Computed values

When an O atom (bonded to 4 In; 2.99 Å from the defect) (the higher in shift of 2 such) at interstitial H (charge -1; as H on metal; nearest metals In at 1.8 Å, In at 2.1 Å, Ga at 2.9 Å, In at 3.6 Å and In at 3.7 Å) in a-In–Ga–Zn–O with cation ratio In:Ga:Zn = 10:1:1 is calculated with r2SCAN meta-GGA (remark: not checked against measurements; a learned potential made the glass; usually not the lowest form at this charge; without the cell's charged background, about 0.2 eV higher per unit of positive charge; with the core hole its sign may differ), the initial-state O 1s binding-energy shift (relative to its element's mean in the defect-free film) is 0.40 eV and the initial-state O 1s binding-energy shift (relative to the same atom without the defect) is -0.11 eV.

When a Ni substitutional on Co (Ni$_{Co}$) in cobalt disilicide in Fm$\bar{3}$m is calculated with optB86b-vdW on r2SCAN geometries (remark: not checked against measurements), the solution energy (against bulk Ni and bulk Co) is 0.01 eV.

We ran r2SCAN-D4//ωB97X-D3(BJ) on the gas-phase dissociative electron attachment e⁻ + SnMe(OH) → Sn(OH)⁻ + CH3 (remark: not checked against measurements) and found that its thermochemical threshold energy at 0 K is 1.31 eV.

We ran r2SCAN+rVV10 on β-Si$_{3}$N$_{4}$(0001) terminated by 6.0 OH and 6.0 NH per nm², after substitution of 0.7 OH per nm² by Cl (1.50 nm² cell) (remark: from a provisional projection; the starting surface has a lower form) and found that its mean ICOHP of the intact back bonds to N before the modification (surface Si bonded to 1 Cl of the added atoms) is -8.18 eV and its mean ICOHP of the intact back bonds to N after the modification (surface Si bonded to 1 Cl of the added atoms) is -8.20 eV.

We ran ωB97M-V//ωB97X-D3(BJ) on the gas-phase dissociation Sb(OMe)2⁺ → Sb(OMe) + OCH3⁺ (rearranged) (remark: not checked against measurements) and found that its dissociation energy at 0 K is 2.99 eV.

When a Zn atom (bonded to 4 O; 3.78 Å from the defect) at an O vacancy holding two H (charge +2; as one H on metal and a hydroxyl; the missing O was bonded to 3 In and 1 Ga; nearest metals Ga at 1.7 Å, In at 2.3 Å, In at 2.6 Å, In at 2.9 Å and In at 3.3 Å) in amorphous In-Ga-Zn oxide (In:Ga:Zn = 3:1:1) is calculated with r2SCAN meta-GGA (remark: such values missed their lab check; a learned potential made the glass), the quadrupole coupling C_Q of ⁶⁷Zn is -29.8 MHz and the field-gradient asymmetry η is 0.69.

When a defect pair of a S substitutional on O and N in an interstitial position (S$_{O}$–N$_{i}$) in baddeleyite-type hafnium oxide (charge -3, on the O site with 3 Hf at 2.04 to 2.14 Å, atom: N with 4 Hf at 2.06 to 2.16 Å and 3 O at 2.41 to 2.59 Å, part of the defect) is calculated with r2SCAN meta-GGA, the Bader charge of N (ground state) is -1.62 e.

We ran PBE0-D3(BJ)//ωB97X-D3(BJ) on the gas-phase dissociative ionization e⁻ + SbEtCl2 → SbEtCl⁺ + Cl + 2 e⁻ (remark: not checked against measurements) and found that its thermochemical threshold energy at 0 K is 11.26 eV.